compound & case & method & remark & result \\
\hline
N vacancy near the Si$_3$N$_4$/Al$_{0.25}$Ga$_{0.75}$N interface, polar faces of Al$_{0.25}$Ga$_{0.75}$N & 3.3 Å into Al$_{0.25}$Ga$_{0.75}$N from interface 2, N-polarity (000$\bar{1}$) face of Al$_{0.25}$Ga$_{0.75}$N touching Si$_3$N$_4$, 1 bonds to Al and 3 to Ga & TASK & one site in one model; the same calculation in HSE06 missed its lab check & effective correlation energy U (charge +1) 2.61 eV; effective correlation energy U (charge 0) -0.49 eV \\
N on O's site in amorphous InGaZnO4 & at an O site originally bonded to In at 2.05 Å, In at 2.06 Å, In at 2.12 Å & HISS & a learned potential made the glass; not checked against measurements, and a related check on crystals missed; a single hole may be bound too weakly; one site in one model; includes a lasting rearrangement of the glass & effective correlation energy U 0.88 eV \\
interstitial H near the interface of amorphous HfO2 on amorphous InGaZn4O7 & 4.7 Å into the amorphous HfO2 from interface 1, bonded to 1 O at charge +1, bonded to 3 Hf at charge -1 & HISS & one site in one model; the same calculation in HSE06 missed its lab check & effective correlation energy U (charge 0) -5.84 eV \\
interstitial O in amorphous In-Ga-Zn oxide (In:Ga:Zn = 5:1:6) & at a site where it rests at charge 0 as a peroxide ion, with O bonded to In at 2.17 Å, Zn at 2.21 Å, In at 2.55 Å, and O bonded to In at 2.13 Å, In at 2.38 Å, In at 2.41 Å & r²SCAN & a learned potential made the glass; not checked against measurements, and a related check on crystals missed; a single hole may be bound too weakly; one site in one model; in a larger cell the conduction band may take its electrons & effective correlation energy U 0.05 eV \\
an O vacancy near the interface of SiO2 on Si(110) & 0.6 Å into the amorphous SiO2 from interface 2, at a site bonded to 2 Si & HISS & one site in one model; not converged with the cell's size; the same calculation in HSE06 missed its lab check & effective correlation energy U (charge +1) -2.49 eV \\
interstitial O near the interface of amorphous HfO2 on amorphous InGaZnO4 & 0.5 Å into the amorphous HfO2 from interface 1, bonded to 1 O + 1 Zn at charge +2, bonded to 1 Hf + 1 In + 1 Zn at charge -2 & r²SCAN & one site in one model; its depth differs with its charge; the same calculation in HSE06 missed its lab check & effective correlation energy U (charge 0) 1.43 eV \\
substitutional N at the O site in a-InGaZnO with In:Ga:Zn = 1:2:1 & O site with bonds of 1.88 Å to Ga, 2.03 and 2.12 Å to Zn and 2.32 Å to In before substitution & HISS & a learned potential made the glass; not checked against measurements, and a related check on crystals missed; a single hole may be bound too weakly; one site in one model & effective correlation energy U -0.20 eV \\
interstitial H near the interface of nitrided SiO2 on 4H-SiC(11-20) & 5.3 Å into the 4H-SiC from interface 2, bonded to 1 C + 1 Si at charge +1, bonded to 4 Si at charge -1 & TASK & one site in one model; its depth differs with its charge; the same calculation in HSE06 missed its lab check & effective correlation energy U (charge 0) -1.50 eV \\
O interstitial in amorphous In-Ga-Zn-O (In:Ga:Zn = 1:1:4) & at a site where it rests at charge 0 as a peroxide ion, with O bonded to Zn at 2.02 Å, Zn at 2.06 Å, In at 2.62 Å, and O bonded to Zn at 2.03 Å, Zn at 2.05 Å, Zn at 2.10 Å & r²SCAN & a learned potential made the glass; not checked against measurements, and a related check on crystals missed; a single hole may be bound too weakly; one site in one model & effective correlation energy U 0.13 eV \\
O interstitial in amorphous In-Ga-Zn-O (In:Ga:Zn = 4:1:1) & at a site where it rests at charge 0 as a peroxide ion, with O bonded to In at 2.12 Å, Ga at 2.18 Å, and O bonded to Zn at 1.97 Å, In at 2.12 Å & HSE06 (relaxed in HSE06) & a learned potential made the glass; not checked against measurements, and a related check on crystals missed; one site in one model; includes a lasting rearrangement of the glass; a lower form of another sort isn't counted; the glass itself moved as HSE06 relaxed it & effective correlation energy U -0.62 eV \\
interstitial O in amorphous In-Ga oxide (In:Ga = 1:2) & at a site where it rests at charge 0 as a peroxide ion, with O bonded to Ga at 1.88 Å, Ga at 2.12 Å, and O bonded to Ga at 2.00 Å, Ga at 2.01 Å & HISS & a learned potential made the glass; not checked against measurements, and a related check on crystals missed; a single hole may be bound too weakly; one site in one model; includes a lasting rearrangement of the glass & effective correlation energy U -0.10 eV \\
N vacancy close to the GaN(1$\bar{1}$00)/SiO$_2$ interface & in the GaN, 0.6 Å away from interface 2, site bonded to 3 gallium and 1 silicon atoms & HSE06 & one site in one model; the defect moves or rebonds away from this site; includes a wider rearrangement of the stack; not converged with the cell's size; this method missed its lab check & effective correlation energy U (charge +2) -0.59 eV; effective correlation energy U (charge +1) 2.16 eV \\
Si vacancy near the Si$_3$N$_4$/Si(001) interface & Δz = 9.3 Å into Si from interface 2, site with coordination 4 (all Si) & HISS & one site in one model; a nearby site is lower; a lower state of another sort isn't counted; the same calculation in HSE06 missed its lab check & effective correlation energy U (charge +1) 0.40 eV \\
interstitial O in amorphous Ga-Zn oxide (Ga:Zn = 5:1) & at a site where it rests at charge 0 as a peroxide ion, with O bonded to Ga at 1.93 Å, Ga at 1.95 Å, and O bonded to Ga at 2.02 Å, Ga at 2.04 Å & r²SCAN & a learned potential made the glass; not checked against measurements, and a related check on crystals missed; a single hole may be bound too weakly; one site in one model; includes a lasting rearrangement of the glass & effective correlation energy U -0.25 eV \\
Si dangling bond (backed by three Si) near the interface of HfO2/SiO2 on Si(001) (model 2) & 0.8 Å deep in Si, interface 1, top SiO$_2$/Si(001) interface & r²SCAN & one site in one model; the same calculation in HSE06 failed its lab check & effective correlation energy U (charge 0) 0.62 eV \\
substitutional N at the O site in a-InGaZnO with In:Ga:Zn = 1:3:2 & O site, originally CN = 3 with r(O–Ga) = 1.85, 1.87, 1.89 Å & r²SCAN & a learned potential made the glass; not checked against measurements, and a related check on crystals missed; a single hole may be bound too weakly; one site in one model & effective correlation energy U 0.30 eV \\
an O vacancy near the interface of amorphous Al2O3 on amorphous InGaZn4O7 & 6.7 Å into the amorphous InGaZn4O7 from interface 2, at a site bonded to 1 Ga + 1 In + 1 Zn & r²SCAN & one site in one model; not converged with the cell's size; a lower structure may be missing; the same calculation in HSE06 missed its lab check & effective correlation energy U (charge +1) -0.52 eV \\
near-interfacial O_i defect in a SiO$_2$/Si$_3$N$_4$ stack & site in a-Si$_3$N$_4$ at 2.4 Å from interface no. 1, coordinated by 2 Si in the 0 state and by 2 Si in the -2 state & TASK & one site in one model; the same calculation in HSE06 missed its lab check & effective correlation energy U (charge -1) -0.60 eV \\
Si dangling bond with three Si back-bonds in the near-interface region of Si(001) covered by Al$_2$O$_3$ & 0.6 Å deep in Si, interface 2, bottom Si(001)/Al$_2$O$_3$ interface & r²SCAN & one site in one model; the same calculation in HSE06 failed its lab check & effective correlation energy U (charge 0) 0.74 eV \\
an O vacancy near the interface of monoclinic HfO2(001) on amorphous SiO2 & 5.9 Å into the monoclinic HfO2 from interface 1, at a site bonded to 3 Hf & HSE06 & one site in one model; this method missed its lab check & effective correlation energy U (charge +1) 0.48 eV; effective correlation energy U (charge 0) 1.38 eV; effective correlation energy U (charge -1) 0.14 eV \\
an O vacancy near the interface of amorphous Al2O3 on amorphous In3GaZn2O8 & 5.2 Å into the amorphous Al2O3 from interface 1, at a site bonded to 4 Al & TASK & one site in one model; a nearby site is lower; a lower state of another sort isn't counted; a lower structure may be missing; the same calculation in HSE06 missed its lab check & effective correlation energy U (charge +1) -0.40 eV \\
dangling O bond (O bonded to only one Al) near the amorphous Al$_2$O$_3$/single-layer MoS$_2$ interface & d$_{int}$ = 0.3 Å (in a-Al$_2$O$_3$, from interface #2) & HSE06+D3(BJ) & one site in one model; a nearby site is lower; a lower state of another sort isn't counted; includes a wider rearrangement of the stack; the carrier is trapped on other atoms nearby; not converged with the cell's size; this method missed its lab check & effective correlation energy U (charge 0) -0.45 eV \\
vacant O site near the interface of orthorhombic-phase Hf$_{0.5}$Zr$_{0.5}$O$_2$(100) on amorphous SiO$_2$ & 5.7 Å from interface 2 on the o-Hf$_{0.5}$Zr$_{0.5}$O$_2$ side, site with 2 Hf and 1 Zr neighbours & r²SCAN & one site in one model; the same calculation in HSE06 missed its lab check & effective correlation energy U (charge -1) -0.06 eV \\
V_O defect in the interface region of Si$_4$O$_5$N$_2$ on Si(001) & 1.3 Å deep in the a-Si$_4$O$_5$N$_2$ layer measured from interface 2, bonded to 2 Si & TASK & one site in one model; the same calculation in HSE06 missed its lab check & effective correlation energy U (charge +1) -1.59 eV \\